Simulation summary

formula & case & theory & result \\
\hline
clean TiC(100) surface with an adsorbed Pt_5 cluster & energetically preferred 3D or upright adsorption geometry & r2SCAN+rVV10 & shortest Pt-Pt distance within the cluster 2.66 Å; shortest distance to a surface C atom 1.94 Å; net Bader charge on the cluster -1.45 e; net Hirshfeld spin moment on the cluster 0.0 μB; adhesion energy against the free cluster frozen in this shape (positive if bound) 13.04 eV \\
4-atom platinum cluster supported on monolayer PtSe$_{2}$ in the 1T phase & lowest-energy 2D structure, lying flat & r2SCAN+rVV10 & shortest Pt-Pt distance within the cluster 2.63 Å; shortest distance to a surface Se atom 2.42 Å; net Bader charge on the cluster -0.31 e; net Hirshfeld spin moment on the cluster 0.0 μB; adhesion energy against the free cluster frozen in this shape (positive if bound) 5.67 eV \\